When a two-dimensional structure of Sc<sub>2</sub>Ge<sub>2</sub>S<sub>5</sub> (P-3m1) (1 layer) is calculated with HSE06 hybrid DFT, the theoretical minimum direct band gap is 1.492 eV.